PET-OMat-S (machine-learned potential) gives NiCoFe2 in P4/mmm, No. 123 (-0.75% (001) biaxial strain) a mean atomic volume of 11.4 Å³ per atom. TPSS predicts that LiLa2RuO6 in P21/c (-2.25% biaxial strain in the (010) plane, other dimensions held) has an average electron effective mass of 1.39 m_0. DFT (PBEsol) gives CuSiSb2 in P4/mmm (at 2 GPa) a ΔV/V0 of -2.262 %. SevenNet-l3i5 (machine-learned potential) predicts that Ti6ZrN7 in C2/m, No. 12 (+0.75% (001) biaxial strain) has an E(ε) − E(0) of 1.723 meV per atom and an avg. in-plane stress (+ = tension) of 3.692 GPa. DFT (PBEsol) predicts that Zr3Mg in Pm-3m, No. 221 has a density of states within about 0.2 eV of the Fermi energy of 1.043 states/eV per atom, an average band velocity magnitude at EF of 2.618 10⁵ m/s, a shear modulus (VRH average) of 43.87 GPa, a modulus of elasticity (Hill average) of 112.3 GPa, a c11 of 126.3 GPa and a c12 of 64.86 GPa. DFT (PBEsol) predicts that Rb2Zr2O5 in P4/mmm has a bulk modulus K of 90 GPa. DFT (PBE) gives HfSnPb2O6 in P4/mmm, No. 123 (at the lattice parameters of Pb2SnTiO6) an average nearest-neighbor distance ⟨dNN⟩ of 2.185 Å and an avg. NN distance at the Hf site (6 neighbors) of 2.029 Å. r²SCAN+rVV10 predicts that PbGe3S4 in Pm, No. 6 has a calculated lowest direct bandgap of 1.479 eV. DFT (PBE) gives AuPdCoFe in Pmmm, No. 47 (at the lattice parameters of FeCoPdNi) a calculated bandgap of 0.00 eV. DFT (PBE) predicts that PdPtSi in P63/mmc, No. 194 (remark: doubtful) has a c of 5.796 Å. DFT (PBEsol) gives Ti2NBr in P-6m2, No. 187 a unit cell dimension a of 3.065 Å, a c of 6.463 Å, a theoretical density of 5.987 g/cm^3, an average nearest-neighbor distance ⟨dNN⟩ of 2.293 Å, a smallest first-neighbour distance of bromine of 2.644 Å and a longest Br–X distance (X = first-shell neighbor) of 2.644 Å. MS2 gives Ge2Pb3C3Sn2 in P3m1, No. 156 a density of states within about 0.2 eV of the Fermi energy of 0.456 states/eV per atom. DFT (PBE) gives Al6NbTi in Cmmm, No. 65 ([100] axis strained uniaxially by -1.5%) a mean atomic volume of 15.8 Å³ per atom. PET-OMat-S (machine-learned potential) gives SnCu2Pd in P-6m2, No. 187 an E_form of 0.04 eV per atom. DFT (PBEsol) gives ordered In0.5Ga0.5Sb in P3m1, No. 156 a lowest optical-branch frequency at the BZ center (negative for an imaginary mode) of 30.76 cm^-1. PBE+D3 gives cubic perovskite potassium magnesium hydride (+1.5% (001) biaxial strain) (remark: without LO-TO splitting) a highest Γ-point phonon frequency of 1204 cm^-1.